PBEsol at r2SCAN's lattice predicts that a complex of a phosphorus atom occupying a silicon lattice site and a hafnium vacancy (P_Si–V_Hf) in hafnium(IV) silicate (space group I4₁/amd) (charge -3, C2v symmetry) has a mean separation of the defect's phosphorus atom from 2 neighbouring oxygen atoms of 1.506 Å.